| formula | space group | case | method | remark | result |
|---|---|---|---|---|---|
| amorphous 5:1:6 indium-gallium-zinc oxide | - | O atom (neighbours Zn at 1.96 Å (which has 4 O), In at 2.13 Å (5 O), In at 2.17 Å (6 O), In at 2.22 Å (5 O)), quenched, defect-free, sample ID 7, 1 eV broadening applied, energy calibrant: measured ZnO peak | LAK with a full core hole on r2SCAN geometries | such values missed their lab check; a learned potential made the glass | onset of the O K-edge absorption (where the cross-section reaches 0.25 Mb) 531.72 eV; centroid of the O K-edge absorption (over 528 to 548 eV) 538.41 eV; peak energy of the O K-edge absorption (1st of 3 peaks) 533.6 eV; peak energy of the O K-edge absorption (2nd of 3 peaks) 540.5 eV; peak energy of the O K-edge absorption (3rd of 3 peaks) 543.1 eV |
| O_i point defect near the interface of a-HfO2 on a-InGaZn4O7 | - | site in a-InGaZn4O7 at 0.5 Å from interface no. 1, bound to 2 O in the +2 state and to 2 Hf plus 1 Zn in the -2 state, Fermi energy at the a-InGaZn4O7 valence band edge, vs. O2 molecules | r2SCAN | one site in one model; includes a wider rearrangement of the stack; the defect moves or rebonds away from this site; not checked against measurements | formation energy (charge -2) 2.28 eV |
| H elimination from adsorbed Si3H8 to adsorbed SiH3SiH2SiH2 on Si-terminated IrSi(011) (lattice axes b < a < c) carrying 8.9 Cl/nm² | - | slab cell with a surface area of 1.57 nm² | harmonic transition-state theory on r2SCAN+rVV10//rev-vdW-DF2 | the same calculation in rev-vdW-DF2 missed its lab check on clean surfaces' barriers; the saddle has no imaginary mode on a rigid slab; any barrier to entering the layer is left out; DFT didn't follow the whole path | log10 of the reaction probability per collision from the gas (300 °C, if the layer doesn't block it) -5.2 |
| amorphous In-Zn oxide (In:Zn = 1:3) | - | In atom (bonded to 5 O at 2.09 to 2.25 Å), defect-free, quenched sample 7 | HSE06 on r2SCAN geometries | such values missed their lab check, which had only other elements; a learned potential made the glass | quadrupole coupling C_Q of ¹¹⁵In 297 MHz |
| the reaction CH3CH2CH2* → CH3CHCH2* + H* on Al-terminated D023-ZrAl3(110) | - | - | RPBE//rev-vdW-DF2 | not checked against measurements | reaction energy (each species adsorbed separately) 0.21 eV |
| the reaction Ta(NH3)Cp(CO)2* → TaCp(CO)2* + NH3* on N-terminated ε-TaN(10-11) | - | - | harmonic transition-state theory on r2SCAN+rVV10//rev-vdW-DF2 | the same calculation in rev-vdW-DF2 missed its lab check on barriers; a bond is so stretched that an adsorbate may be little more than its pieces; a pose with a barely broken bond is lower; further bonds break past the saddle | log10 of the forward rate constant in s⁻¹ (200 °C) 7.7; log10 of the forward rate constant in s⁻¹ (300 °C) 8.7; log10 of the forward rate constant in s⁻¹ (400 °C) 9.5 |
| monoclinic HfO2 | P21/c | Ta on Hf's site next to interstitial N, charge +1, spin 1/2, about C1 symmetry | HSE06 | this charge is never the stable one | net spin on all the Hf atoms 0.02 electrons; net spin on all the N atoms 0.54 electrons; net spin on all the O atoms 0.46 electrons; net spin on all the Ta atoms -0.02 electrons |
| Sb2Te3 | - | lattice Te atom given an initial recoil energy, tetradymite structure, recoiling atom with 3 Sb bonds, 140-atom supercell, 0 K, at the r2SCAN+rVV10 lattice, PKA moving along [0.93 -1 0.07 0.06], 19° from the nearest bond, trajectory line 1.0 Å from the Sb atom 2.8 Å ahead | r2SCAN molecular dynamics | - | farthest excursion of the struck atom (after a recoil of 6.91 eV) 1.38 Å; farthest excursion of the struck atom (after a recoil of 9.95 eV) 1.91 Å; farthest excursion of the struck atom (after a recoil of 14.3 eV) 2.99 Å; farthest excursion of the struck atom (after a recoil of 17.2 eV) 3.39 Å; farthest excursion of the struck atom (after a recoil of 18.8 eV) 4.49 Å; farthest excursion of the struck atom (after a recoil of 20.6 eV) 5.40 Å |
| NbC | Fm-3m, no. 225 | Ca solute, Δμ_i ≤ 0 and vacancy E_f ≥ 0 as the only bounds on the rich limits, no limits from other compounds | r2SCAN | this method missed its lab check; this route is in doubt | equilibrium activation energy of diffusion by Nb vacancies, from its most stable site (Nb-rich) 8.07 eV; equilibrium activation energy of diffusion by Nb vacancies, from its most stable site (C-rich) 8.00 eV |
| extra oxygen atom in an interstitial position near the Al2O3/SiC(0001) boundary (4H polytype) | - | 0.4 Å into the amorphous Al2O3 from interface 2, the C face, (000-1), of 4H-SiC against Al2O3, bonded to 3 Si at charge +2, bonded to 2 Al + 1 C at charge -2, Fermi level at the VBM of 4H-SiC, against O2 molecules | HSE06 | one site in one model; not checked against measurements | formation energy (charge 0) -1.34 eV |
| OH adsorbed on a bare TaC(100) slab | - | molecular adsorption, coverage 0.78 nm⁻² | RPBE | the same calculation in r2SCAN+rVV10 missed its lab check | adsorption energy (negative if bound) -3.66 eV |
| MoSi2 | I4/mmm, no. 139 | freestanding 1.19 nm (101) film, 12-atomic-layer slab, Si-terminated on both sides, unrelaxed spacing of 0.99 Å to the subsurface Mo layer, ordered N adlayer of 7.4 atoms/nm² on the top surface | PBEsol on rescaled r2SCAN geometries | not checked against measurements; partly reconstructed from the ideal cut | adsorption energy per N atom (against ½ N2, negative if bound, without zero-point energy) -0.53 eV |
| amorphous 1:1:2 indium-gallium-zinc oxide | - | O atom (neighbours Zn at 1.86 Å (which has 4 O), Zn at 1.99 Å (4 O), Zn at 2.01 Å (4 O), Zn at 2.18 Å (5 O)), quenched, defect-free, sample ID 6, 1 eV broadening applied, energy calibrant: measured ZnO peak | LAK with a full core hole on r2SCAN geometries | such values missed their lab check; a learned potential made the glass | onset of the O K-edge absorption (where the cross-section reaches 0.25 Mb) 531.81 eV; centroid of the O K-edge absorption (over 528 to 548 eV) 538.68 eV; peak energy of the O K-edge absorption (1st of 3 peaks) 534.1 eV; peak energy of the O K-edge absorption (2nd of 3 peaks) 540.3 eV; peak energy of the O K-edge absorption (3rd of 3 peaks) 545.6 eV |
| bare Rh(111) | - | ordered monolayer of the carboxylic acid C5H10O2 (R-COOH → RCOO* + ½ H2, R = butyl), 4.6 molecules per nm², 2 per cell | optB88-vdW on rev-vdW-DF2 geometries | not checked against measurements | reaction energy per molecule (from the uncoated surface and the gas, negative if favourable) -1.38 eV |
| tetragonal (P42/nmc) HfO2 with Ba on 6.25% of the cation sites and W on 6.25% of the cation sites | - | stress-free, one quasi-random Hf28Ba2W2O64 cell | r2SCAN+rVV10 | the tetragonal cell is distorted, and is tetragonal only on average | effective coordination number of O 3.0; mean bond length of O 2.111 Å |
| amorphous 3:2:1 indium-gallium-zinc oxide | - | In atom (with a share of the trapped electrons; neighbours O at 2.11, 2.12 and 2.17 Å; nearest metal In at 2.90 Å; 3.02 Å from the defect) at interstitial H (charge -1; as a hydroxyl; nearest metals Ga at 2.4 Å, In at 2.5 Å, In at 2.8 Å, In at 3.0 Å and In at 3.6 Å) | r2SCAN ΔSCF | not checked against measurements; a learned potential made the glass; it may ionize in a larger cell; metals trap two of the electrons, and in HSE06 such forms are almost never as stable as charge +1; without the cell's charged background, about 0.2 eV higher per unit of positive charge | core-level In 3d binding-energy shift (relative to its element's mean in the defect-free film) -0.79 eV |
| Ni2Al3 | P-3m1, no. 164 | N_i center, N2 partial pressure of 1 bar, provided no compound precipitates | RPBE on rescaled r2SCAN geometries | not checked against measurements; the lowest interstitial has a host atom off its site, which may take a high barrier to reach; in the undisturbed crystal it would dissolve less, bind to vacancies more strongly and perhaps move faster | log10 of the solubility in N atoms per host atom (100 °C) -17.8; log10 of the solubility in N atoms per host atom (400 °C) -11.5; log10 of the solubility in N atoms per host atom (800 °C) -8.6 |
| hexagonal BN | - | Si_B–V_N complex, at the measured lattice, charge +1, spin 1/2, about C2 symmetry, nucleus: B with 3 N at 1.44 to 1.47 Å, 2.45 Å from the atom with the most spin, mean of 2 alike | r2SCAN on HSE06 geometries | in a test radical the isotropic part was over 25% off the all-electron value | isotropic ¹¹B hyperfine coupling a 6.50 MHz; axial ¹¹B hyperfine coupling b (A∥ = a + 2b) 0.99 MHz |
| gaseous SiH3(vinyl) | - | name: vinylsilane | binary-encounter-Bethe (BEB) theory on Hartree-Fock orbitals with an ωB97M-V threshold | this method missed its lab check | peak total electron-impact ionization cross section 8.97 Å² |
| the reaction Co(Me-amd)* + H* → Co* + HMe-amd* on Co/Si-terminated CoSi2(110) | - | HMe-amd: N,N'-dimethylacetamidine, Me-amd: N,N'-dimethylacetamidinate | optB88-vdW//rev-vdW-DF2 | the same calculation in rev-vdW-DF2 missed its lab check | activation barrier from the separately adsorbed reactants 1.13 eV |
| cubic Y2O3 | - | Hf_Y–Si_Y complex, charge -1, C1 symmetry, atom: the defect's Si, with 2 O as neighbours | r2SCAN | - | single-atom (Einstein) wavenumber (stiffest axis, with all other atoms held) 489 cm-1; single-atom (Einstein) wavenumber (middle axis, with all other atoms held) 417 cm-1; single-atom (Einstein) wavenumber (softest axis, with all other atoms held) 215 cm-1 |
| CoAl | Pm-3m, no. 221 | interstitial Br (Br_i) diffusion, highest saddle point for 3D diffusion, Br coordinated by 2 Co and 3 Al, host Al displaced from lattice sites | r2SCAN | run without spin, though r2SCAN would give the crystal moments | vibrational energy ħω of Br in the fixed host (lower of two modes across the path) 39 meV; vibrational energy ħω of Br in the fixed host (higher of two modes across the path) 44 meV |
| interstitial oxygen in amorphous gallium zinc oxide (Ga:Zn = 1:1) | - | - | DD-PBE0 | a learned potential made the glass; not checked against measurements; a lower hop is often missed | standard deviation over sites of the lowest single-hop barrier (charge -2, the spare oxide ion moves on) 0.39 eV |
| S-adsorbed ZrN(100) (θ = 14.3 S/nm², initially adsorbate-free surface) | - | reaction 1/2 S2(g) → S(surface), 0.84 nm² slab cell | r2SCAN+rVV10 | not checked against measurements; a rebuilt layer, which a real surface needn't reach; its electronic state is in doubt; the slab may be too thin | mean reaction energy (from zero up to this coverage) -1.81 eV; mean reaction energy (from 9.5 per nm² up to this coverage) -0.59 eV |
| (2×2)-O_hcp/Ru(0001) at θ_O = 0.25 | - | surface Ru atom (bonded to 9 Ru, and to N of the adsorbate; 1.2 Å below the adsorbate-free surface's top heavy atom) beside intact adsorbed (3-aminopropyl)triethoxysilane, surface coverage 0.57 nm⁻² | RPBE ΔSCF on r2SCAN+rVV10 geometries | its lab check passed, but had no case like this | core-level Ru 3d5/2 binding energy (from the Fermi level, calibrated to one measured line) 279.71 eV; core-level Ru 3d5/2 binding-energy shift (relative to the substrate's own line) -0.29 eV |
| F-terminated Si(110) (one F per surface Si atom) | - | etch step (*Si)(*SiF)SiF2 + HCl(g) → (*Si)SiClF2 + *SiHF (HCl breaking the Si-Si chain bond; once the site has reacted with 1 F2), A_cell = 1.25 nm² | transition-state theory on rev-vdW-DF2//r2SCAN+rVV10 | r2SCAN+rVV10 missed its lab check on barriers | log10 of the rate of crossing the barrier in s⁻¹ (from the gas at 1 Torr, per free site, 25 °C) -19.7; log10 of the rate of crossing the barrier in s⁻¹ (from the gas at 1 Torr, per free site, 250 °C) -10.2; log10 of the rate of crossing the barrier in s⁻¹ (from the gas at 1 Torr, per free site, 600 °C) -5.0; log10 of the rate constant of crossing the barrier in s⁻¹ (from the adsorbed state, 25 °C) -13.9; log10 of the rate constant of crossing the barrier in s⁻¹ (from the adsorbed state, 250 °C) -3.0 |
| transition state of the gas-phase reaction Hf(CH3O)3Cp + SiH(OSiH3)3 → HfH(CH3O)3 + Si(OSiH3)3(cyclo[CHCHCHCHCH]) | - | singlet path; second reactant: a molecular model of a hydride; surface modeled: silica | ωB97X-D3(BJ) | another of the model's groups binds in the highest saddle, which may lie too low | Si-C distance (forming bond) 2.56 Å; Si-C Mayer bond order (forming bond) 0.27 |
| hydroxylated α-Al2O3(0001) surface with 5.1 terminal and 5.1 bridging OH groups per nm² | - | C atom (in C6H8N, which has no bond to the surface; bonded to H and 2 C; one of 5 alike) of reacted aniline (turned into C6H8N (with H from the slab, with no bond to the surface)), surface coverage 0.73 nm⁻² | HSE06 ΔSCF on r2SCAN+rVV10 geometries | other products may be lower | core-level C 1s binding energy (from the vacuum level of the adsorbate-free surface, calibrated to one measured line) 291.36 eV |
| In-Zn-O in the amorphous phase (In:Zn at. ratio 1:2) | - | Zn atom (bonded to 4 O; 2.74 Å from the defect) at an O vacancy (charge 0; the missing O was bonded to 2 In and 2 Zn; nearest metals Zn at 1.7 Å, In at 2.1 Å, In at 2.1 Å, Zn at 2.7 Å and Zn at 3.3 Å) | r2SCAN | not checked against measurements; a learned potential made the glass; it may ionize in a larger cell; with the core hole its sign may differ | initial-state Zn 1s binding-energy shift (relative to its element's mean in the defect-free film) 0.12 eV; initial-state Zn 1s binding-energy shift (relative to the same atom without the defect) 0.11 eV |
| monoclinic ZrO2 | P21/c | Ga on Zr's site next to a vacancy of O, charge 0, spin 1/2, on the O site with 3 Zr at a mean 2.09 Å, about C1 symmetry, nucleus: Zr with 7 O at 2.06 to 2.29 Å, 3.4 Å from the atom with the most spin | r2SCAN on HSE06 geometries | hardly checked against measurements for such a metal; this charge is never the stable one; the orbital term is left out, and may be large; the isotropic part lacks core polarization; in a test radical the isotropic part was over 25% off the all-electron value | axial ⁹¹Zr hyperfine coupling b (A∥ = a + 2b) 0.38 MHz |
| zinc-blende GaP | - | Hf_Ga center, N↑ − N↓ equivalent to 1 μB at q = 0 and 2 μB at q = -1 | DD-r2SCAN | - | transition level above valence band (0/-1) 2.10 eV; transition level below conduction band (0/-1) 0.26 eV |
| reaction Ru(chd)(CO)3* → Ru(cyclo[CH2CHCHCHCHCH])(CO)3* + H* on Al-terminated RuAl(100) precovered with 22.3 Ru per nm² | - | 1.61 nm² cell, chd: 1,3-cyclohexadiene | harmonic transition-state theory on r2SCAN+rVV10//rev-vdW-DF2 | the same calculation in rev-vdW-DF2 missed its lab check on clean surfaces' barriers; the surface itself rearranges; may include the slab's own magnetism; the layer rearranges into a higher form than its reference, and a lower one may exist; an adsorbate's ring lies on the surface, and has nearly left its metal; it may split as it lands; the program warned about an electronic state; the search may have missed a lower arrangement of the layer; may be too fast, as any rise to the separated fragments isn't counted; further bonds break past the saddle | log10 of the forward rate constant in s⁻¹ (200 °C) 10.8; log10 of the forward rate constant in s⁻¹ (300 °C) 11.2; log10 of the forward rate constant in s⁻¹ (400 °C) 11.4 |